Computed values

Calculations on Ta5Ge in Cmmm, orthorhombic with r²SCAN yield a states at the Fermi level per eV per atom of its element (Ta 5d) of 0.58, a states at the Fermi level per eV per atom of its element (Ge 4s) of 0.019 and a states at the Fermi level per eV per atom of its element (Ge 4p) of 0.11.

With r²SCAN, we obtain for BaPd5Ag7 in Imm2, orthorhombic a states at the Fermi level per eV per atom of its element (Ba 5d) of 0.21, a states at the Fermi level per eV per atom of its element (Pd 4d) of 0.37 and a states at the Fermi level per eV per atom of its element (Ag 4d) of 0.038.

With r²SCAN, we obtain for Zr6SnBi2 in P-62m a states at the Fermi level per eV per atom of its element (Zr 4d) of 0.36, a states at the Fermi level per eV per atom of its element (Sn 5s) of 0.003, a states at the Fermi level per eV per atom of its element (Sn 5p) of 0.033, a states at the Fermi level per eV per atom of its element (Bi 6s) of 0.002 and a states at the Fermi level per eV per atom of its element (Bi 6p) of 0.036.

With r²SCAN, we obtain for ScMg2Pd5 in I4/mmm a states at the Fermi level per eV per atom of its element (Sc 3d) of 0.48 and a states at the Fermi level per eV per atom of its element (Pd 4d) of 0.13.

With r²SCAN, we obtain for HfTaAs in Pnma a states at the Fermi level per eV per atom of its element (Hf 5d) of 0.61, a states at the Fermi level per eV per atom of its element (Ta 5d) of 0.56, a states at the Fermi level per eV per atom of its element (As 4s) of 0.019 and a states at the Fermi level per eV per atom of its element (As 4p) of 0.083.

Calculations on SrLa3Ga2 in Pmc21 with r²SCAN yield a states at the Fermi level per eV per atom of its element (Sr 4d) of 0.29, a states at the Fermi level per eV per atom of its element (La 5d) of 0.76, a states at the Fermi level per eV per atom of its element (La 4f) of 0.065, a states at the Fermi level per eV per atom of its element (Ga 4s) of 0.018 and a states at the Fermi level per eV per atom of its element (Ga 4p) of 0.26.

With r²SCAN, we obtain for Ti5Al2Sn in I4/mmm, tetragonal a states at the Fermi level per eV per atom of its element (Ti 3d) of 0.93, a states at the Fermi level per eV per atom of its element (Al 3p) of 0.16, a states at the Fermi level per eV per atom of its element (Sn 5s) of 0.006 and a states at the Fermi level per eV per atom of its element (Sn 5p) of 0.20.

Calculations on BaSrPd2Tl4 in Amm2, orthorhombic with r²SCAN yield a states at the Fermi level per eV per atom of its element (Ba 5d) of 0.39, a states at the Fermi level per eV per atom of its element (Sr 4d) of 0.31, a states at the Fermi level per eV per atom of its element (Pd 4d) of 0.19, a states at the Fermi level per eV per atom of its element (Tl 6s) of 0.079 and a states at the Fermi level per eV per atom of its element (Tl 6p) of 0.53.

With r²SCAN+rVV10, we obtain for La6Sn2AsSe3 in C2/m, monoclinic a states at the Fermi level per eV per atom of its element (Se 4p) of 0.046.

Calculations on ScCoB in Pnma, orthorhombic with r²SCAN yield a states at the Fermi level per eV per atom of its element (Sc 3d) of 0.36, a states at the Fermi level per eV per atom of its element (Co 3d) of 0.53 and a states at the Fermi level per eV per atom of its element (B 2p) of 0.20.

Calculations on CrFe3Pt12 in P4/mmm with r²SCAN yield a states at the Fermi level per eV per atom of its element (Cr 3d) of 1.10, a states at the Fermi level per eV per atom of its element (Fe 3d) of 0.50 and a states at the Fermi level per eV per atom of its element (Pt 5d) of 0.85.

With r²SCAN+rVV10, we obtain for KAgScTe3 in P21/m, monoclinic a states at the Fermi level per eV per atom of its element (Ag 4d) of 0.12, a states at the Fermi level per eV per atom of its element (Sc 3d) of 0.12, a states at the Fermi level per eV per atom of its element (Te 5s) of 0.005 and a states at the Fermi level per eV per atom of its element (Te 5p) of 0.48.

With r²SCAN, we obtain for Ti6GaC3 in P21/m, monoclinic a states at the Fermi level per eV per atom of its element (Ti 3d) of 0.70, a states at the Fermi level per eV per atom of its element (Ga 4s) of 0.015, a states at the Fermi level per eV per atom of its element (Ga 4p) of 0.17 and a states at the Fermi level per eV per atom of its element (C 2p) of 0.051.

Calculations on Ni5GaS in P4/mmm, tetragonal with r²SCAN yield a states at the Fermi level per eV per atom of its element (Ni 3d) of 0.60, a states at the Fermi level per eV per atom of its element (Ga 4s) of 0.019, a states at the Fermi level per eV per atom of its element (Ga 4p) of 0.25 and a states at the Fermi level per eV per atom of its element (S 3p) of 0.33.

Calculations on Nb2VB4 in Immm, orthorhombic with r²SCAN yield a states at the Fermi level per eV per atom of its element (Nb 4d) of 0.53, a states at the Fermi level per eV per atom of its element (V 3d) of 1.22 and a states at the Fermi level per eV per atom of its element (B 2p) of 0.060.

Calculations on Ti2Au3 in P4/nmm, tetragonal with r²SCAN yield a states at the Fermi level per eV per atom of its element (Ti 3d) of 0.78 and a states at the Fermi level per eV per atom of its element (Au 5d) of 0.048.

With r²SCAN, we obtain for Fe8Co2Si in C2/m, monoclinic a states at the Fermi level per eV per atom of its element (Fe 3d) of 0.42, a states at the Fermi level per eV per atom of its element (Co 3d) of 0.30 and a states at the Fermi level per eV per atom of its element (Si 3p) of 0.23.

With r²SCAN+rVV10, we obtain for La4CoSb2 in I4/mmm, tetragonal a states at the Fermi level per eV per atom of its element (La 5d) of 0.98, a states at the Fermi level per eV per atom of its element (La 4f) of 0.092, a states at the Fermi level per eV per atom of its element (Co 3d) of 0.24, a states at the Fermi level per eV per atom of its element (Sb 5s) of 0.006 and a states at the Fermi level per eV per atom of its element (Sb 5p) of 0.11.

Calculations on SrIrGe2Si in I4mm, tetragonal with r²SCAN yield a states at the Fermi level per eV per atom of its element (Sr 4d) of 0.21, a states at the Fermi level per eV per atom of its element (Ir 5d) of 0.38, a states at the Fermi level per eV per atom of its element (Ge 4s) of 0.045, a states at the Fermi level per eV per atom of its element (Ge 4p) of 0.21 and a states at the Fermi level per eV per atom of its element (Si 3p) of 0.38.

With r²SCAN, we obtain for Y6Ni2Pd in Immm a states at the Fermi level per eV per atom of its element (Y 4d) of 0.91, a states at the Fermi level per eV per atom of its element (Ni 3d) of 0.29 and a states at the Fermi level per eV per atom of its element (Pd 4d) of 0.16.

With r²SCAN+rVV10, we obtain for AgSn2GeAs4 in I-42m, tetragonal a states at the Fermi level per eV per atom of its element (As 4p) of 0.24.

Calculations on FeRuPt6 in C2/m with r²SCAN yield a states at the Fermi level per eV per atom of its element (Fe 3d) of 0.43, a states at the Fermi level per eV per atom of its element (Ru 4d) of 1.06 and a states at the Fermi level per eV per atom of its element (Pt 5d) of 0.74.

With r²SCAN, we obtain for Heusler Ni2NbGa in Fm-3m a states at the Fermi level per eV per atom of its element (Ni 3d) of 0.55, a states at the Fermi level per eV per atom of its element (Nb 4d) of 0.70, a states at the Fermi level per eV per atom of its element (Ga 4s) of 0.011 and a states at the Fermi level per eV per atom of its element (Ga 4p) of 0.19.

With r²SCAN, we obtain for NiRh3Ir12 in P4/mmm, tetragonal a states at the Fermi level per eV per atom of its element (Ni 3d) of 0.90, a states at the Fermi level per eV per atom of its element (Rh 4d) of 0.83 and a states at the Fermi level per eV per atom of its element (Ir 5d) of 0.92.